When the In<sub>2</sub>BaO<sub>4</sub>(011) surface [P2<sub>1</sub>/c] is calculated with r2SCAN, the γ<sub>surf</sub> is 1.04 J m-2. We ran r2SCAN+rVV10 on NiZnO<sub>3</sub> [R-3] and found that its crystallographic density D<sub>x</sub> is 6.14 g/cc, its energy above the convex hull of competing phases is 11 meV per atom and its cohesive energy (E<sub>coh</sub>) is 4.26 eV/atom.